Computed values

Q: What does LAK on r2SCAN geometries give for an In atom (bonded to 5 O; 3.40 Å from the defect) at interstitial H (charge -1; as a hydroxyl; nearest metals Zn at 2.6 Å, In at 2.6 Å, In at 2.7 Å, Ga at 3.0 Å and In at 3.4 Å) in amorphous InGaZnO4 (cooled at 270 K/ps) (remark: such values missed their lab check, which had only other elements; a learned potential made the glass; metals trap two of the electrons, and in HSE06 such forms are almost never as stable as charge +1)?
A: The quadrupole coupling C_Q of ¹¹⁵In is -271 MHz.